Simulation summary

| formula | case | theory | remark | result |
|---|---|---|---|---|
| amorphous mixed oxide of indium, gallium and zinc in the atomic proportions 3:2:1 | O atom (bonded to 1 In, 1 Ga and 1 Zn; 3.61 Å from the defect) at interstitial H (charge +1; as a hydroxyl; nearest metals Zn at 2.4 Å, Ga at 2.5 Å, In at 2.6 Å, In at 2.9 Å and Ga at 3.0 Å) | LAK on r²SCAN geometries | such values missed their lab check; a learned potential made the glass | quadrupole coupling C_Q of ¹⁷O 4.09 MHz |
| amorphous mixed oxide of indium, gallium and zinc in the atomic proportions 3:1:2 | O atom (bonded to 2 In and 2 Zn; 3.41 Å from the defect) at interstitial H (charge -1; as a hydroxyl; nearest metals Zn at 2.5 Å, Ga at 2.9 Å, In at 2.9 Å, Ga at 2.9 Å and In at 3.0 Å) | r²SCAN | such values missed their lab check; a learned potential made the glass; it may ionize in a larger cell; metals trap two of the electrons, and in HSE06 such forms are almost never as stable as charge +1; the sign means little, as η is near 1 | quadrupole coupling C_Q of ¹⁷O 1.37 MHz; field-gradient asymmetry η 0.96 |